Task: estimate the r2SCAN meta-GGA result for rhombohedral AlInO$_{3}$ in R$\bar{3}$, rhombohedral (on the lattice of GaAlO3).
Answer: calculated smallest direct gap 4.619 eV